AgHg2InTe4 (space group I-42m) was studied in PET-OMAD-S (machine-learned potential), where its shear modulus (Hill average) equals 12.28 GPa, its Young's modulus (Hill average) equals 33.51 GPa, its elastic constant C11 equals 50.10 GPa, its elastic constant C12 equals 36.64 GPa, its elastic constant C13 equals 36.48 GPa and its elastic constant C33 equals 50.08 GPa. LiZrRuAs (space group F-43m, No. 216) was studied in PET-OMAD-S (machine-learned potential), where its shear modulus (Hill average) equals 54.25 GPa, its Young's modulus (Hill average) equals 144.6 GPa, its elastic constant C11 equals 184.6 GPa, its elastic constant C12 equals 124.1 GPa, its elastic constant C44 equals 80.19 GPa and its Poisson's ratio (Hill average) equals 0.333. CaMg3H4N4 (space group P2, No. 3) was studied in AM05, where its shear modulus (Hill average) equals 28.14 GPa, its Young's modulus (Hill average) equals 74.58 GPa, its highest zone-centre vibration of the computed cell equals 3155 cm⁻¹, its Poisson's ratio (Hill average) equals 0.325, its longitudinal speed of sound in a polycrystal equals 6.899 km/s and its transverse speed of sound in a polycrystal equals 3.513 km/s. Within PBEsol, MgTaRuIr (space group F-43m, No. 216) is found to have a shear modulus (Hill average) of 125.0 GPa, a Young's modulus (Hill average) of 318.3 GPa, an elastic constant C11 of 393.1 GPa, an elastic constant C12 of 154.4 GPa, an elastic constant C44 of 128.9 GPa and a Poisson's ratio (Hill average) of 0.273.